{"compound": "HfNCl", "space_group": "R-3m, no. 166", "method": "r²SCAN+D4", "lowest hole effective mass in any crystal direction [m_0]": 0.94, "hole effective mass in the heaviest direction [m_0]": 1.65, "vertical energy spacing from the valence band edge to the next band below [eV]": 1.55, "mean valence-band hole mass parallel to the layers [m_0]": 1.65}